Q: What does HSE06 give for N on O's site in amorphous InGaZnO4 (at an O site originally bonded to Ga at 1.85 Å, Zn at 2.05 Å, In at 2.16 Å, In at 2.55 Å) (remark: a learned potential made the glass; not checked against measurements, and a related check on crystals missed; one site in one model)?
A: The reaction energy of filling the O vacancy (negative if favourable) (from ½N2, charge 0 when empty and -1 when filled, Fermi level at the conduction band minimum) is 0.01 eV and the reaction energy of filling the O vacancy (negative if favourable) (from ½N2, charge +2 when empty and -1 when filled, Fermi level at the conduction band minimum) is 0.03 eV.